Compound  Symmetry  System  Theory  Remark  Ionisation energy [eV]
cesium nickel bromide CsNiBr3  P63/mmc, no. 194  (11-20) face, 11.1 Å thick film  HISS  -  7.05
lithium strontium phosphide LiSrP  P63/mmc, no. 194  (11-20) face, 6.5 Å thick film  PBEsol  -  3.45
barium chromium sulfide BaCrS2  P4/nmm, no. 129  (100) face, 9.1 Å thick film  HSE06  -  3.48
strontium tin arsenide SrSn2As2  R-3m, no. 166  (11-20) face, 4.2 Å thick film  HISS+SOC  -  3.97
magnesium tin oxide MgSn3O4  -  neutral Mg vacancy in a sheet, 32 atoms per supercell  HISS  doubtful  6.11
half-Heusler ScNiSb (110) surface  -  12.8 Å thick film  LDA  -  3.85
WMoSe2Te2  Cm  sheet, 1 layer  LDA  -  5.21
ordered TaWS3.5Se0.5  Cm, no. 8  2D sheet, 1L  MS1  doubtful  5.83